Calculated properties

tetragonal CrAu<sub>4</sub> (I4/m), ISPIN = 1 / PBE / volume: 17 Å³/atom
WMoCu3Al3 (Pmm2, #25), -1.6% [100] uniaxial strain / PBE / longest distance from Al to its first shell of neighbours: 2.855 Å / mean transverse strain: 0.695 %
L10 TiGa, +1.2% isotropic strain within the (001) plane / PET-MAD-S 1.6 (machine-learned potential) / lowest optical phonon at the zone centre (negative if imaginary): 198.4 cm⁻¹
InGaAs2 (Cm), -3% biaxial strain in the (001) plane, other dimensions held / PBE+D3(BJ) / calculated smallest direct gap: 0.205 eV; vs experimental value: unstrained Ga0.5In0.5As (alloy, F-43m): band gap 0.81 eV
HfWO5 (I4mm) / PBE / mean electron effective mass: 0.47 m_e
AlP (R-3m) / PET-OMat-S+D3(BJ) (machine-learned potential) / volume: 21 Å³/atom
cubic ZrPtSi (F-43m), at the lattice parameters of TiPtSi / GW (G0W0 from PBE) / calculated smallest direct gap: 2.515 eV
trigonal LaLuO<sub>3</sub> (P3m1), [0001]–[1-100] shear strain: +6.75% / GW (G0W0 from PBE) (remark: doubtful) / calculated smallest direct gap: 5.300 eV; vs experimental value: unstrained LaLuO3 (perovskite, Pnma): optical gap 5.6 eV
monoclinic Au<sub>2</sub>PdIn<sub>3</sub>Sn<sub>6</sub> (Cm), +0.75% isotropic strain within the (100) plane / PBEsol / density of states within about 0.4 eV of the Fermi level: 0.430 states/eV per atom / energy relative to the unstrained cell: 0.485 meV/atom / mean in-plane stress, positive in tension: 0.437 GPa
monoclinic CdAl<sub>4</sub>O<sub>7</sub> (C2/c), under uniaxial strain of +2.4% in the [100] direction / rSCAN / energy relative to the unstrained cell: 2.649 meV/atom / uniaxial stress, positive in tension: 3.134 GPa
rhombohedral NiAgCu<sub>2</sub> (R3m), under uniaxial strain of -1% in the [0001] direction / PBE / volume: 13 Å³/atom
monoclinic ordered Al<sub>0.75</sub>In<sub>0.25</sub>N (Cm), +1.5% [010] uniaxial strain, lateral dimensions fixed / PBEsol / energy relative to the unstrained cell: 2.454 meV/atom / uniaxial stress, positive in tension: 4.651 GPa
cubic BaFI (F-43m) / PBE+D3 (remark: doubtful; without LO-TO splitting) / highest zone-center phonon frequency: 119 cm-1
Sn2AsF (Pmn21) / PBEsol / calculated smallest direct gap: 0.753 eV
monoclinic ordered GaP<sub>0.5</sub>As<sub>0.5</sub> (Cm), under uniaxial strain of -0.8% in the [001] direction / GW (G0W0 from PBEsol) / calculated smallest direct gap: 1.592 eV; vs experimental value: GaP0.5As0.5 (alloy, F-43m): smallest direct gap 2.04 eV (polycrystal, 1e+17 carriers per cm³, 300 K, electroreflectance)
Mg2Cd4S3Se3 (P3m1) / r²SCAN / volume: 26 Å³/atom
brookite TiO<sub>2</sub> (Pbca), +1.5% isotropic strain within the (100) plane / SevenNet-0 (machine-learned potential) (remark: without LO-TO splitting) / highest zone-center phonon frequency: 790 cm-1; vs experimental value: unstrained TiO2 (rutile, P42/mnm): highest zone-centre phonon 826 cm⁻¹ (Raman-active B2g mode)
W2SSe3 (P3m1), -1.5% uniaxial strain along [1-100] / vdW-DF-C09 / hole mass (harmonic mean over directions): 0.811 m_e / energy relative to the unstrained cell: 2.778 meV/atom / uniaxial stress, positive in tension: -3.058 GPa
trigonal GaAlNAs (P3m1), -1% isotropic strain within the (0001) plane / PBEsol / lattice constant a: 3.485 Å / lattice constant c: 6.022 Å / density: 4.866 g/cm³ / mean distance to the nearest neighbour: 2.078 Å / shortest distance from As to its first shell of neighbours: 2.319 Å / longest distance from As to its first shell of neighbours: 2.484 Å
Li2CuClBr2 (P3m1) / r2SCAN+D3(BJ) (remark: doubtful: it includes the strain energy of another functional's geometry) / formation energy: -1.4 eV/atom
trigonal Ge<sub>2</sub>SbGaTe<sub>5</sub> (P3m1), P3m1-ordered, unlike-pair fraction 20% / LDA / calculated band gap: 0.0 eV
orthorhombic As<sub>2</sub>Te (Cmce), under 6 GPa pressure / PBEsol (remark: doubtful: the average over energy may be far from the value at the Fermi level itself, and can even change the other way) / density of states within about 0.4 eV of the Fermi level: 0.382 states/eV per atom
cubic SrCaPbFeO<sub>6</sub> (F-43m) / PBEsol / largest spin moment on one atom: 2.752 μB
BaSrTi2O6 (P4/mmm), -1.5% biaxial strain in the (001) plane / r²SCAN / mean electron effective mass: 0.59 m_e